{"compound": "CeYbSe3", "space_group": "Cmcm", "method": "r2SCAN+rVV10", "5d-projected local density of states at the Fermi level per eV per cerium atom": 0.060, "4f-projected local density of states at the Fermi level per eV per cerium atom": 4.30, "5d-projected local density of states at the Fermi level per eV per ytterbium atom": 0.056, "4f-projected local density of states at the Fermi level per eV per ytterbium atom": 3.26, "4p-projected local density of states at the Fermi level per eV per selenium atom": 0.15}
{"compound": "Ca2Ni4Ga3Sn", "space_group": "P-4m2", "method": "r2SCAN meta-GGA", "electronic DOS at the Fermi energy [per eV per atom]": 0.54}